| Formula | Symmetry | Theory | Result |
|---|---|---|---|
| Al4 Ba1 Zn9 | I4/mcm, no. 140 | r2SCAN | mean Bader atomic volume of barium 25.8 Å³; mean Bader atomic volume of zinc 17.5 Å³; mean Bader atomic volume of aluminum 13.7 Å³ |
| Mg7Au2Sn | I4/mmm | r2SCAN | imaginary dielectric function ε_2 (interband only) at 3 eV 9.7; imaginary dielectric function ε_2 (interband only) at 5 eV 2.4 |
| cubic Pt₃Al | - | r2SCAN | real part of the dielectric constant at a wavelength of 633 nm 14; imaginary relative permittivity (2nk) at 633 nm 39 |
| B12 Sr1 Y1 | P4/mmm, no. 123 | r2SCAN | distance between nearest boron atoms 1.63 Å; shortest Y–B bond length 3.02 Å; shortest Sr–B bond length 3.04 Å |